First-principles data

HSE06+BSE gives ordered Mg0.5Zn0.5O (P-6m2, #187) (at a pressure of 2 GPa) a real part of the complex refractive index at 589 nm with excitonic effects of 1.980. HSE06+BSE predicts that YAlO3 (Pnma) (+1.2% uniaxial strain along [100]) has a real part of the complex refractive index at 589 nm with excitonic effects of 2.031. Experiment gives unstrained YAlO3 (orthorhombic, Pnma) a refractive index of 1.938 (single crystal, at 589 nm, birefringent). HSE06+BSE predicts that wurtzite ZnS (P63mc) (+2.4% uniaxial strain along [11-20]) has a real part of the complex refractive index at 589 nm with excitonic effects of 2.609. Experiment gives unstrained ZnS (phase not stated) a refractive index of 2.356 (Ag-activated). HSE06+BSE predicts that Sr5MgS6 (C2/m, #12) (-1.2% axial strain in the [010] direction) has a real part of the complex refractive index at 589 nm with excitonic effects of 2.376. HSE06+BSE predicts that Ar (Pm-3n, #223) (at a pressure of 6 GPa) has a real part of the complex refractive index at 589 nm with excitonic effects of 1.575. As measured, Ar (solid, Fm-3m) at ambient pressure has a refractive index of 1.29 (at 488 nm, 60 K). HSE06+BSE predicts that orthorhombic MgSiN2 (Pna21) (-1.2% uniaxial strain along [100]) has a real part of the complex refractive index at 589 nm with excitonic effects of 2.144. HSE06+BSE predicts that Sr2CaB2O6 (C2/m) has a real part of the complex refractive index at 589 nm with excitonic effects of 1.857. HSE06+BSE gives cubic KTaO3 a real part of the complex refractive index at 589 nm with excitonic effects of 2.372. Measurements on it find a refractive index of 2.24 (cubic perovskite, at 633 nm, 298 K). HSE06+BSE gives ordered In0.5Ga0.5AlO3 (R-3, #148) (-0.5% axial strain in the [0001] direction) a real part of the complex refractive index at 589 nm with excitonic effects of 1.950. HSE06+BSE predicts that ordered Cs0.5Rb0.5AlS2 (C2, #5) has a real part of the complex refractive index at 589 nm with excitonic effects of 2.056. HSE06+BSE predicts that Sr2SiF8 (C2/m, #12) (+1% axial strain in the [001] direction) has a real part of the complex refractive index at 589 nm with excitonic effects of 1.496. G0W0+BSE gives MgTe (Fm-3m, #225) (at a pressure of 0.5 GPa) a real part of the complex refractive index at 589 nm with excitonic effects of 3.117. HSE06+BSE predicts that InGaO3 (R3c, #161) (+0.75% equibiaxial strain in (0001)) has a real part of the complex refractive index at 589 nm with excitonic effects of 2.124. HSE06+BSE gives periclase (MgO) ([001]–[110] shear strain: +3%) a real part of the complex refractive index at 589 nm with excitonic effects of 1.849. In experiments on unstrained MgO (Fm-3m), the refractive index is 1.7 (at 2200 nm, 298 K). HSE06+BSE predicts that Mg2SiO4 (P-3m1, #164) (+2.4% axial strain in the [1-100] direction) has a real part of the complex refractive index at 589 nm with excitonic effects of 1.752. Measurements on unstrained Mg2SiO4 (forsterite) find a refractive index of 1.67 (at 589 nm, single value for birefringent crystal). HSE06+BSE predicts that BaGaAlSe4 (P4/nbm, #125) ((001) plane strained biaxially by +1.5%, remaining dimensions unchanged) has a real part of the complex refractive index at 589 nm with excitonic effects of 2.581.